| Formula | Case | Method | Remark | Result |
|---|---|---|---|---|
| subsurface P interstitial at the Si-terminated CoSi2(111) surface | 2.0 × 10¹⁴ P atoms/cm², most stable position down to a depth of 2.58 Å | rev-vdW-DF2 | metastable, as a structure with a displaced host atom lies over 1 eV lower | lowest of three vibrational eigenfrequencies with only the P atom free to move 311 cm⁻¹; P local vibrational mode (LVM) frequency, middle of three, host frozen 329 cm⁻¹; wavenumber ν̃ of the highest of three localised phosphorus vibrations in a static lattice 341 cm⁻¹ |
| transition state for diffusion of P into the Al-terminated γ-TiAl(110) surface | indices of the four-atom cell, 1.5 P atoms/nm², between its most stable site on the surface and that up to 2.15 Å deep | rev-vdW-DF2 | the saddle leads to a state with a displaced host atom | P vibrational frequency (lower of two transverse modes, frozen lattice) 245 cm⁻¹; P vib. freq. (fixed host, higher of 2 modes ⊥ to path) 349 cm⁻¹ |
| P adatom on the mixed Al/Co-terminated CoAl(110) surface | 1.5 P/nm², most stable site | rev-vdW-DF2 | - | lowest of three vibrational eigenfrequencies with only the P atom free to move 148 cm⁻¹; P local vibrational mode (LVM) frequency, middle of three, host frozen 243 cm⁻¹; wavenumber ν̃ of the highest of three localised phosphorus vibrations in a static lattice 349 cm⁻¹ |